DFT results

Compound & Symmetry & System & Functional & Volume [Å³ per atom] \\
\hline
orthorhombic Bi$_2$GeS$_2$Te$_2$ & No. 25 & at 2 GPa & optB88-vdW & 30.0 \\
orthorhombic Al$_6$Co$_5$ & No. 71 & +0.8% uniaxial strain along [100] & HSE06 & 12.0 \\